NiEuSi2 (Cmcm), (0 0 1) slab, film 6.0 angstroms in thickness | GGA-PBEsol (remark: not the ground state) | electronic density of states near the Fermi level (within about 0.2 eV): 1.607 states/eV per atom | spin polarization near EF: 61.62 % | largest single-site spin moment (m_max): 6.739 Bohr magnetons
InAg2Mg2 (P4/mbm), (1 0 0) slab, film 3.8 angstroms in thickness | HISS (remark: doubtful) | electronic density of states near the Fermi level (within about 0.2 eV): 0.412 states/eV per atom